DFT results

compound, space group, method, volume [Å³ per atom]
trigonal Nb₃Mn₅Co₃Zn, P3m1, PET-OMat-S (machine-learned potential), 12.8